B3LYP-D4/C-PCM with no outer waters gives aqueous [Zn(CH3S)(H2O)4]⁺ (distorted trigonal bipyramidal, singlet, ligand bound by 1 thiol S; ligand, in any protonation state: methanethiolate) a bond length from Zn to the ligand's thiol S of 2.265 Å, a shortest Zn–O(water) distance of 2.101 angstrom and a maximum Zn–O distance to coordinated water of 2.218 angstrom.
a collision-limit estimate on ωB97M(2)//PBE0-D3(BJ) predicts that the gas-phase reaction ZnCl2(PH3) → ZnCl2 + PH3 (remark: not checked against measurements) has a log10 of an upper bound on the high-pressure rate constant in s⁻¹ at 200 °C of 11.2, a log10 of an upper bound on the high-pressure rate constant in s⁻¹ at 300 °C of 11.9 and a log10 of an upper bound on the high-pressure rate constant in s⁻¹ at 400 °C of 12.4.
LC-ωPBE-D3(BJ)/SMD//B3LYP-D4 predicts that the Si-O bond-breaking step in the hydrolysis of Al silicate by liquid water (cluster model Si(OH)₃-OAl(OH)₂(H₂O)) (pure water, 3 explicit water molecules added, associative alternative to the lowest pathway identified) (remark: this method missed its lab check; the metal has fewer neighbors than in many solids, so may react far more easily than its film; the metal may hold too few waters; forms with a further bridge, which can be much lower, were left out) has a Gibbs energy of activation at 25 °C taken as the largest increase from the reactants or any preceding minimum of 81.9 kJ mol⁻¹.
DFT (r2SCAN) gives wurtzite ZnO with Cd on 8.33% of the cation sites (stress-free, one quasi-random Zn44Cd4O48 cell, lowest unconstrained path found for polarization reversal in 48 formula units) (remark: not checked against measurements) an energy barrier for polarization reversal of 57.2 meV per formula unit.
r2SCAN on r2SCAN+rVV10 geometries gives the reaction Si-N + H2S → Si-SH + H-N of one molecule with one Si-N bond in Si₄₄N₆₂H₂₆ model of a-SiN:H with 20% hydrogen content (scission of a representative 1.75 Å bond, with 4 N around the attacked silicon and 3 Si around the leaving nitrogen, whose other bonds lie 112° and 124° from it) (remark: not checked against measurements; the glass is a bond-switching model) a relative energy ΔE of the reactant complex (free gas + empty glass = 0) of 1.22 eV.
transition-state theory on rev-vdW-DF2//r2SCAN+rVV10 predicts that HfCl4 adsorbed on a full inhibitor layer of trimethoxy(propyl)silane (bound by Si(nPr)(OMe)3 + H* → SiC5H13O2* + CH4O; 2.0 per nm²) on amorphous TiO₂ with 4.1 OH/nm² (1.46 nm² periodic slab model) (remark: not checked against measurements; it binds more strongly between the inhibitors; one patch of a glass that a learned potential made; with estimated vibrations) has an Arrhenius activation energy of molecular desorption at 250 °C of 1.15 eV, a log10(k_des/s⁻¹) for molecular desorption at 150 °C of 4.8, a log10(k_des/s⁻¹) for molecular desorption at 250 °C of 7.4 and a log10(k_des/s⁻¹) for molecular desorption at 350 °C of 9.2.
PBE0-D3(BJ) gives the gas-phase reaction CH3C(NH)NH2 → NH2CNH + CH3 (remark: not checked against measurements) a ΔH_298K of reaction of 368.6 kJ mol⁻¹ and an entropy of reaction at 298 K and 1 bar of 168 J/(mol K).
r2SCAN+rVV10 gives an unsupported 8-cation-layer (001) slab cleaved from ferroelectric o-Hf₀.₅Zr₀.₅O₂ (Pca21) (polar axis [001], Hf planes alternating with Zr planes, adsorbed F⁻ (positive face) and F on O sites (negative face), each at a coverage of 1 per 26 Å²) (remark: not checked against measurements) a surface formation energy (mean of both faces, relative to the crystal and free HF and H2O at 0 K) of 1.27 J m⁻², a relative energy (references: monoclinic P21/c bulk, free HF and free H₂O, 0 K) of 301.9 meV per cation, a bulk energy difference ΔE, parent phase minus monoclinic (P21/c) phase of 39.3 meV per cation and a vacuum level difference between the polar faces (positive minus negative) of -0.79 eV.
rev-vdW-DF2 predicts that atomic Cl adsorbed on Si-terminated tetragonal MoSi2(112) precovered with 8.1 Cl per nm² (periodic surface cell of 1.24 square nanometres) (remark: this method missed its lab check on clean surfaces; the surface itself rearranges; the layer has a lower arrangement that the search missed; may include a further rebuilding of the surface) has an E_ads (negative if bound) of -2.54 eV and an adsorption energy difference from the bare surface (positive if weaker) of 1.23 eV.
DFT (r2SCAN) gives the Σ9 (221)[1-10] symmetric tilt grain boundary in rock-salt MgO (remark: not checked against measurements) an EGB of 2.302 J m⁻² and a V_exc/A of 0.59 angstrom.
PBE0-D3(BJ) gives the gas-phase reaction IrI3 + SiH4 → IrHI2 + SiH3I (remark: not checked against measurements; a ground state's spin is unsure) a ΔH_298K for the reaction of -37.4 kJ mol⁻¹ and an entropy of reaction at 298 K and 1 bar of 19 J/(mol K).
scalar-relativistic PBE0 gives the isolated neutral Cd–Hg diatomic system (ΔE = E_pair − ΣE_atom, lowest electronic state identified) (remark: not checked against measurements) an E_int at R = 0.4 Å of 8438.8 eV, an E_int at R = 0.45 Å of 5887.9 eV, an E_int at R = 0.5 Å of 4246.0 eV, an E_int at R = 0.6 Å of 2369.0 eV, an E_int at R = 0.7 Å of 1369.5 eV and an E_int at R = 0.8 Å of 813.3 eV.
transition-state theory on optB88-vdW//r2SCAN+rVV10 (no better than guessing on published processes) gives the initial uptake of bis(ethylcyclopentadienyl)ruthenium after the inhibitor butanal (100 Pa; a full layer wherever it stays) on bare TiN(100) versus amorphous Si3N4 with 4.3 NH2 and 4.3 NH per nm² (precursor at 10 Pa) (remark: r2SCAN+rVV10 missed its lab check on sticking probabilities; first steps on ideal surfaces, not a film's selectivity; one patch of a glass that a learned potential made; the slab has a lower form; this approach missed its lab check on selectivity; uptake on Si3N4 is rough; uptake on TiN(100) is rough) a decimal log of the ratio of uptake rates on TiN(100) and on Si₃N₄ at 150 °C of -10.7, a decimal log of the ratio of uptake rates on TiN(100) and on Si₃N₄ at 250 °C of -8.5 and a decimal log of the ratio of uptake rates on TiN(100) and on Si₃N₄ at 350 °C of -7.1.
PBE0-D3(BJ)//ωB97X-D3(BJ) gives S atom elimination from IrS₃ upon gas-phase electron capture to leave the IrS₂⁻ anion (remark: not checked against measurements) a thermodynamic threshold (T = 0 K) of 0.93 eV.
DFT (PBEsol) gives ordered Sn-for-Si substitution (1 per 8 Si sites) in Si (silicon) (Fd-3m) (charge-neutral Si₇Sn cell with P-43m symmetry, under [111] uniaxial tensile stress, remaining stresses zero) a true stress at 1% tensile strain of 1.52 GPa, a true stress at 2.5% tensile strain of 3.75 GPa, a true stress at 5% tensile strain of 7.26 GPa, a true stress at 7.5% tensile strain of 10.4 GPa, a true stress at 10% tensile strain of 13.2 GPa and a true stress at 12.5% tensile strain of 15.4 GPa.
DFT-LDA gives wurtzite Al0.75Sc0.25N with Mg on 4.17% of the cation sites and Hf on 4.17% of the cation sites (stress-free, one quasi-random Al32Sc12Hf2Mg2N48 cell, single domain) (remark: the same calculation in r2SCAN+rVV10 missed its lab check) a d33 piezoelectric coefficient of 26.0 pm/V, a d31 piezoelectric coefficient of -9.5 pm/V, a d15 piezoelectric coefficient of -3.0 pm/V and a d33,f piezo coefficient of a clamped thin film (c-axis direction) of 13.18 pm/V.
r2SCAN + Kubo-Greenwood on PBEsol geometries gives random substitution of aluminum by hafnium in AlHf (Cmcm) (Al-site fraction 12%, overall site fraction 6.2/100, no phonons, direction-averaged) (remark: not checked against measurements) a residual resistivity ρ0 of 118 uOhm cm and a concentration-normalised residual resistivity of the defects of 19 μΩ cm per % of sites.
optB88-vdW//rev-vdW-DF2 in VASP gives B2 nickel monoaluminide an enthalpy of formation of -0.66 eV per atom. Experiment gives it a formation enthalpy of -118 kJ/mol (ordered).
scalar-relativistic MP2 predicts that the isolated neutral Mg–Ca diatomic system (b = 0 trajectory on the lowest electronic state found, as a function of relative translational energy) (remark: not checked against measurements; less sure, as one determinant describes the pair poorly) has a minimum approach distance at an energy of 1 eV of 2.859 angstrom, a minimum approach distance at an energy of 3 eV of 2.261 angstrom and a minimum approach distance at an energy of 10 eV of 1.652 angstrom.
r2SCAN+rVV10 predicts that one Cu atom on free-standing monolayer 1H-MoS2 with two neighbouring S vacancies in the upper face (where it lands from above, in a periodic sheet of 79 atoms) has a HOMO energy relative to the vacuum level on the atom's side of -5.24 eV and a lowest unoccupied molecular orbital (LUMO) energy with respect to the vacuum on the atom's side of the sheet of -4.87 eV.
RPBE//rev-vdW-DF2 predicts that the reaction SiHI* → SiH* + I* on Si-terminated ZrSi2(021) (axes c < a < b) (remark: not checked against measurements) has an energy of reaction with all species adsorbed separately of -0.75 eV.
LAK ΔSCF on r2SCAN geometries gives an O atom (neighbours Ga at 1.86 Å (which has 4 O), Zn at 1.99 Å (5 O), Zn at 2.06 Å (5 O), In at 2.34 Å (6 O)) in amorphous InGaZnO4 of low density (5.24 g/cm³) (defect-free, quenched sample 5) (remark: not checked against measurements; a learned potential made the glass) an O 1s core-level binding energy shift relative to the O average in the defect-free film of 0.05 eV.
LAK on r2SCAN geometries gives a Zn atom (bonded to 4 O; 2.44 Å from the defect) at an O vacancy holding two H (charge +2; as one H on metal and a hydroxyl; the missing O was bonded to 2 In and 2 Zn; nearest metals Zn at 2.0 Å, In at 2.1 Å, In at 2.6 Å, Zn at 3.0 Å and Zn at 3.0 Å) in amorphous indium zinc oxide with an atomic In:Zn ratio of 1:2 (remark: such values missed their lab check; a learned potential made the glass) a zinc-67 quadrupolar coupling C_Q of 21.3 MHz.
RPBE//rev-vdW-DF2 gives dissociation of adsorbed CH₂CHC into CHCHC* and H* on Si-terminated C54 TiSi₂(111) (remark: not checked against measurements) an energy of reaction with all species adsorbed separately of 0.25 eV.
r2SCAN-D4//ωB97X-D3(BJ) predicts that the gas-phase ion-pair formation e⁻ + SiI(OMe)2 → SiI(OMe)⁻ + OCH3⁺ (rearranged) + e⁻ (remark: not checked against measurements) has a thermodynamic threshold (T = 0 K) of 9.46 eV.
binary-encounter-Bethe (BEB) theory on Hartree-Fock orbitals with an ωB97M-V threshold gives gaseous Ag(PMe3) (name: (trimethylphosphine)silver) (remark: not checked against measurements; Hartree-Fock's electronic state may differ from DFT's) a total electron-impact ionization cross section Q_ion(8 eV) of 1.91 Å², a total electron-impact ionization cross section Q_ion(10 eV) of 2.78 Å², a total electron-impact ionization cross section Q_ion(12 eV) of 3.59 Å², a total electron-impact ionization cross section Q_ion(15 eV) of 4.93 Å², a total electron-impact ionization cross section Q_ion(20 eV) of 8.19 Å² and a total electron-impact ionization cross section Q_ion(30 eV) of 13.0 Å².
RPBE on r2SCAN+rVV10 geometries gives single Ir atom on Se-deficient freestanding monolayer 1T-PtSe₂, with a closest pair of Se atoms removed from the top and bottom surfaces (remark: not checked against measurements; leaving the opening costs more) a permeation barrier across the sheet, referenced to the landing site of 1.05 eV.
transition-state theory on optB88-vdW//r2SCAN+rVV10 gives the reaction PhPO3H2 → C6H6O3P* + H* (by O-H scission; PhPO3H2 = phenylphosphonic acid) on bare Cu(111) (0.88 nm² cell, gas at 10 Pa) (remark: r2SCAN+rVV10 missed its lab check on sticking probabilities) an Arrhenius activation energy of the surface reaction starting from the adsorbed state at 250 °C of 0.44 eV, a common logarithm of the forward reaction rate coefficient (per second, from the adsorbed state) at 250 °C of 8.8, a log10 of the reverse rate constant in s⁻¹ at 250 °C of 5.6 and a base-10 logarithm of the reactive sticking coefficient, 250 °C of 0.0.
r2SCAN+rVV10 predicts that antipolar orthorhombic (Pbca) ZrO2 with La on 12.5% of the cation sites and compensating vacancies on 3.12% of the O sites, with the dopants filling adjacent cation planes in turn, normal to the polar phase's a axis (stress-free, Zr28La4O62 cell) has a volume/cation of 35.07 Å3.
RPBE//r2SCAN+rVV10 predicts that the reaction AlH* + F* + H2(g) → AlH2* + HF(g) at a top Al atom (originally bonded to 3 F and 3 O) on fluorinated α-Al₂O₃(0001), θ(F) = 10.2 nm⁻² (on a reconstructed surface, cell area 1.37 nm²) (remark: not checked against measurements; a state may be metastable; the starting site has a lower form; the surface has many rebuilt forms, and lower ones may exist) has a reaction energy of the ligand's uptake of 2.09 eV.
r2SCAN + T-matrix and Boltzmann transport gives substitutional Ce in diamond (carbon) (charge state +2, free-carrier scattering neglected, defect concentration 1 × 10²⁰ cm⁻³, T = 300 K, RTA) (remark: this method missed its lab check on dopants that give free carriers) a frequency at which the cumulative κL reaches 50% of its total of 12 THz and a phonon MFP at 50% thermal conductivity accumulation of 100 nm.
r2SCAN+rVV10 gives the etch step (*O)3Si(CH3) + H2O(g) → (*O)3Si(OH) + CH4(g) (H2O replacing CH3) on α-cristobalite SiO2(101) with 4.9 Si-CH3 per nm² (lateral cell size: 1.63 nm²) (remark: charges from the smooth valence density) an atoms-in-molecules charge on the reacting silicon atom in the transition structure of 3.19 e, an atoms-in-molecules charge on the reacting carbon atom in the transition structure of -0.62 e, an atoms-in-molecules charge on the reacting oxygen atom in the transition structure of -1.38 e and an atoms-in-molecules charge on the reacting hydrogen atom in the transition structure of 0.43 e.